First-principles data

amorphous SiO2 surface with an OH density of 4.1 nm⁻², tricarbonyl(trimethylenemethane)ruthenium adsorbed on a full inhibitor layer of (tert-butyl)(dimethylamino)dimethylsilane (bound by SiMe2(tBu)(NMe2) + H* → SiC6H15* + C2H7N; 2.1 per nm²), cell footprint 1.45 nm², gas pressure set to 10 Pa by transition-state theory on rev-vdW-DF2//r2SCAN+rVV10 (remark: not checked against measurements; one patch of a glass that a learned potential made; the slab has a lower form; with estimated vibrations) => log10 of the equilibrium fractional coverage by the intact molecule at 250 °C, ignoring reactions -8.9
NH2/NH-terminated amorphous Si3N4 (4.3 NH2/nm², 4.3 NH/nm²), RuO4 adsorbed on a full inhibitor layer of CF3COOH (bound by CF3COOH + NH2* → C2O2F3* + NH3; 3.4 per nm²), cell footprint 1.16 nm², gas pressure set to 10 Pa by transition-state theory on HSE06-D3(BJ)//r2SCAN+rVV10 (remark: not checked against measurements; one patch of a glass that a learned potential made; the slab has a lower form; with estimated vibrations) => log10 of the equilibrium fractional coverage by the intact molecule at 250 °C, ignoring reactions -7.3